Computed values

Within SevenNet-l3i5 (machine-learned potential), Nb6NiCu (I4/mmm) (remark: doubtful: it relaxed to a cell whose proportions differ from the given one's by over 8%) is found to have a shear modulus (Hill average) of 40.45 GPa, a Young's modulus (Hill average) of 112.9 GPa, an elastic constant C11 of 245.1 GPa, an elastic constant C12 of 143.1 GPa, an elastic constant C13 of 157.2 GPa and an elastic constant C33 of 213.0 GPa.
Within MEAM (force field), rhombohedral intermetallic Pt$_{3}$Ni$_{4}$ (No. 166) is found to have a shear modulus (Hill average) of 74.11 GPa, a Young's modulus (Hill average) of 200.4 GPa, an elastic constant C11 of 360.8 GPa, an elastic constant C12 of 181.2 GPa, an elastic constant C13 of 167.7 GPa and an elastic constant C33 of 295.2 GPa.
Within CHGNet 0.3.0 (machine-learned potential), triclinic CuCo$_{2}$As$_{2}$O$_{8}$ (No. 2) is found to have a shear modulus (Hill average) of 20.18 GPa, a Young's modulus (Hill average) of 53.46 GPa, a Poisson's ratio (Hill average) of 0.325, a longitudinal speed of sound in a polycrystal of 4.094 km/s, a transverse speed of sound in a polycrystal of 2.086 km/s and an elastic Debye temperature of 298.6 K.
Within PET-OMat-S (machine-learned potential), orthorhombic HfZr$_{5}$FeAs$_{2}$ (hafnium zirconium iron arsenide) (No. 38) is found to have a shear modulus (Hill average) of 59.67 GPa, a Young's modulus (Hill average) of 153.4 GPa, a highest zone-centre vibration of the computed cell of 230.0 cm⁻¹, an energy of mixing from Zr6FeAs2 and Hf6FeAs2 in the P-62m structure of 13.81 meV/atom, a Poisson's ratio (Hill average) of 0.285 and a longitudinal speed of sound in a polycrystal of 4.977 km/s.
tetragonal intermetallic TaRuAu (No. 107) was studied in MACE-MPA-0 (machine-learned potential), where its shear modulus (Hill average) equals 72.09 GPa, its Young's modulus (Hill average) equals 193.1 GPa, its elastic constant C11 equals 261.4 GPa, its elastic constant C12 equals 204.2 GPa, its elastic constant C13 equals 148.0 GPa and its elastic constant C33 equals 282.5 GPa.
Within MACE-MPA-0 (machine-learned potential), orthorhombic ordered Sc$_{3}$Hf$_{0.5}$Zr$_{0.5}$ (No. 25) is found to have a shear modulus (Hill average) of 42.56 GPa, a Young's modulus (Hill average) of 101.9 GPa, a highest zone-centre vibration of the computed cell of 204.0 cm⁻¹, an energy of mixing from Sc3Zr and Sc3Hf in the Pmmn structure of 0.393 meV/atom, a Poisson's ratio (Hill average) of 0.197 and a longitudinal speed of sound in a polycrystal of 4.844 km/s.
monoclinic intermetallic Rh$_{4}$Co (No. 12) was studied in PET-OMat-S (machine-learned potential), where its shear modulus (Hill average) equals 131.9 GPa, its Young's modulus (Hill average) equals 327.2 GPa, its elastic constant C11 equals 415.1 GPa, its elastic constant C12 equals 120.8 GPa, its elastic constant C13 equals 100.4 GPa and its elastic constant C33 equals 416.2 GPa.
Cd4At7Cl (P1) was studied in PET-MAD-S 1.6 (machine-learned potential), where its shear modulus (Hill average) equals 3.69 GPa, its Young's modulus (Hill average) equals 9.98 GPa, its highest zone-centre vibration of the computed cell equals 230.1 cm⁻¹, its energy of mixing from CdAt2 and CdCl2 in the I-42d structure equals 5.136 meV/atom, its Poisson's ratio (Hill average) equals 0.351 and its longitudinal speed of sound in a polycrystal equals 1.596 km/s.
orthorhombic AgNi$_{2}$GaF$_{8}$ (silver nickel gallium fluoride) (No. 65) was studied in DFT-PBEsol, where its shear modulus (Hill average) equals 25.59 GPa, its Young's modulus (Hill average) equals 71.04 GPa, its largest spin moment on one atom equals 1.642 μB, its Poisson's ratio (Hill average) equals 0.388, its longitudinal speed of sound in a polycrystal equals 5.235 km/s and its transverse speed of sound in a polycrystal equals 2.239 km/s.
Within PET-OMAD-S (machine-learned potential), monoclinic CdAl$_{4}$As$_{2}$P$_{2}$S (No. 6) is found to have a shear modulus (Hill average) of 34.08 GPa, a Young's modulus (Hill average) of 88.32 GPa, a highest zone-centre vibration of the computed cell of 455.4 cm⁻¹, an energy of mixing from CdAl4P4S and CdAl4As4S in the R3m structure of 3.385 meV/atom, a Poisson's ratio (Hill average) of 0.296 and a longitudinal speed of sound in a polycrystal of 5.806 km/s.
tetragonal CaIr$_{2}$SiGe (No. 129) was studied in MACE-MPA-0 (machine-learned potential), where its shear modulus (Hill average) equals 42.63 GPa, its Young's modulus (Hill average) equals 116.3 GPa, its elastic constant C11 equals 199.3 GPa, its elastic constant C12 equals 95.28 GPa, its elastic constant C13 equals 123.2 GPa and its elastic constant C33 equals 202.3 GPa.
Within PET-OMat-S (machine-learned potential), rhombohedral ordered Hf$_{0.25}$Zr$_{0.25}$Ti$_{0.5}$N (No. 166) is found to have a shear modulus (Hill average) of 142.1 GPa, a Young's modulus (Hill average) of 358.2 GPa, an elastic constant C11 of 425.9 GPa, an elastic constant C12 of 147.1 GPa, an elastic constant C13 of 171.0 GPa and an elastic constant C33 of 412.4 GPa.
triclinic Rb$_{4}$Cd$_{4}$O$_{2}$SeS$_{3}$ (No. 1) was studied in MACE-MPA-0 (machine-learned potential), where its shear modulus (Hill average) equals 11.76 GPa, its Young's modulus (Hill average) equals 30.04 GPa, its highest zone-centre vibration of the computed cell equals 520.5 cm⁻¹, its energy of mixing from Rb2Cd2OSe2 and Rb2Cd2OS2 in the C2/m structure equals 0.153 meV/atom, its Poisson's ratio (Hill average) equals 0.278 and its longitudinal speed of sound in a polycrystal equals 2.944 km/s.
orthorhombic IrPTe (No. 31) was studied in SevenNet-l3i5 (machine-learned potential), where its shear modulus (Hill average) equals 43.45 GPa, its Young's modulus (Hill average) equals 117.1 GPa, its Poisson's ratio (Hill average) equals 0.348, its longitudinal speed of sound in a polycrystal equals 4.327 km/s, its transverse speed of sound in a polycrystal equals 2.090 km/s and its elastic Debye temperature equals 259.8 K.
Within PET-OMat-S (machine-learned potential), tetragonal intermetallic Ta$_{3}$W$_{4}$Cr (No. 123) is found to have a shear modulus (Hill average) of 79.74 GPa, a Young's modulus (Hill average) of 216.1 GPa, an elastic constant C11 of 378.2 GPa, an elastic constant C12 of 186.0 GPa, an elastic constant C13 of 183.8 GPa and an elastic constant C33 of 368.6 GPa.
orthorhombic intermetallic CaPtPdGa$_{5}$ (No. 44) was studied in SevenNet-l3i5 (machine-learned potential), where its shear modulus (Hill average) equals 12.04 GPa, its Young's modulus (Hill average) equals 34.17 GPa, its Poisson's ratio (Hill average) equals 0.419, its longitudinal speed of sound in a polycrystal equals 3.345 km/s, its transverse speed of sound in a polycrystal equals 1.250 km/s and its elastic Debye temperature equals 159.4 K.